Computed values

Q: What does r2SCAN+rVV10 give for the (11-20) surface plane of Pb2Se3Sn in P-3m1 (4.3 Å thick layer)?
A: The CBM depth below vacuum is 3.25 eV.

Task: estimate the PBEsol result for the (010) surface of LiAgCo2O4 in C2/m (4.3 Å film).
Answer: surface energy 1.47 J/m2

Q: What does PBEsol give for Al2Ti in Cmcm?
A: The density of states within about 0.2 eV of the Fermi energy is 0.713 states/eV per atom.

Task: estimate the GLLB-SC result for BaSrNF in R3m (remark: doubtful).
Answer: reciprocal of the direction-averaged inverse hole effective mass 4.014 m₀

Q: What does r2SCAN+D3(BJ) give for O4S3SeTh4 in I4mm (remark: doubtful: it includes the strain energy of another functional's geometry)?
A: The excess enthalpy over a mechanical mixture of P4/nmm ThOSe and P4/nmm ThOS is 8.014 meV per atom.

Task: estimate the r2SCAN result for the (100) surface plane of As2Fe2Sr in I4/mmm (4.0 Å thick layer) (remark: doubtful).
Answer: valence band maximum below the vacuum level 4.65 eV

Q: What does PBEsol give for SrNdCoO4 in I4mm?
A: The magnetic moment per atom is 0.44 μB per atom.

Task: estimate the PBE result for substitutional aluminum on the germanium site (AlGe) (site 2 of 4) in ordered Ge0.8Si0.2 in C2/m (sublattice concentration 1/24).
Answer: computed ε(lowest unoccupied) − ε(highest occupied) 0.000 eV